formula & space group & functional & DOS within ~0.4 eV of E$_{F}$ [states/eV per atom] & spin polarization near the Fermi level [%] & maximum local spin moment [μ_B] \\
\hline
tetragonal PrMn$_{2}$Si$_{2}$ & I4/mmm, No. 139 & MS1 & 0.797 & 5.35 & 2.060 \\